| Crystal | Space group | System | Theory | Remark | Result |
|---|---|---|---|---|---|
| ZrHfO$_4$ | Pc | $\mathrm{V_{O}}$-$\mathrm{V_{Zr}}$ pair, at an O site coordinated by 2 Hf and 1 Zr (mean distance 2.11 Å), magnetic moment 0 μB in charge state +2 and 1 μB in charge state +1, metastable configuration in charge state +2 | HISS | a lower electronic state was found; such values missed their lab check | vertical transition energy for radiative electron capture, initial charge state +2 4.10 eV |
| baddeleyite (ZrO$_2$) | - | $\mathrm{Pt_{Zr}}$, total magnetization (μB): 1 for q = +1, 0 for q = 0 | r2SCAN | such energies were too low in their lab check | vertical transition energy for radiative electron capture, initial charge state +1 3.03 eV |
| wurtzite GaN | - | $\mathrm{P_{N}}$-$\mathrm{F_{i}}$ pair, total magnetic moment 0 μB for q = +3 and 1 μB for q = +2, metastable configuration at q = +3 | HSE06 | it has rearranged away from the named sites; one charge is never the lowest (negative U); such energies were too low in their lab check | vertical transition energy for radiative electron capture, initial charge state +3 2.31 eV; vertical photoionisation energy for hole release from charge state +3 0.90 eV |
| cubic diamond (C) | - | $\mathrm{Be_{C}}$-$\mathrm{V_{C}}$ pair, total magnetization (μB): 0 for q = 0, 1 for q = -1 | HSE06 | such energies were too low in their lab check | vertical transition energy for radiative electron capture, initial charge state 0 3.15 eV; vertical photoionisation energy for electron release from charge state -1 3.56 eV; vertical luminescence energy for valence-band hole capture, initial defect charge -1 1.74 eV; vertical photoionisation energy for hole release from charge state 0 2.15 eV |
| ZnGaInO$_4$ | P2/m | $\mathrm{Li_{Zn}}$-$\mathrm{Si_{Ga}}$ pair, ordered-cation model, N↑ − N↓ equivalent to 1 μB at q = +1 and 0 μB at q = 0 | HISS | such values missed their lab check | vertical transition energy for radiative electron capture, initial charge state +1 1.48 eV; vertical photoionisation energy for hole release from charge state +1 2.56 eV |
| rutile SnO$_2$ | - | $\mathrm{Ga_{Sn}}$, total magnetization (μB): 1 for q = 0, 0 for q = -1 | HISS | such values missed their lab check | vertical transition energy for radiative electron capture, initial charge state 0 1.23 eV; vertical photoionisation energy for hole release from charge state 0 2.82 eV |
| α-quartz SiO$_2$ | - | $\mathrm{S_{O}}$-$\mathrm{Zr_{Si}}$ pair, total magnetic moment 0 μB for q = +2 and 1 μB for q = +1, metastable configuration at q = +1 | r2SCAN | it has rearranged away from the named sites; such energies were too low in their lab check | vertical transition energy for radiative electron capture, initial charge state +2 2.56 eV; vertical photoionisation energy for hole release from charge state +2 4.04 eV |
| bixbyite Y$_2$O$_3$ | - | $\mathrm{Zn_{Y}}$, 6-coordinate Y site, mean Y–O bond length 2.28 Å, spin-only moments 1 μB (charge -2) and 0 μB (charge -3) | HSE06 | it has rearranged away from the named sites; one charge is never the lowest (negative U); the host also self-traps holes; such energies were too low in their lab check | vertical luminescence energy for valence-band hole capture, initial defect charge -3 3.68 eV |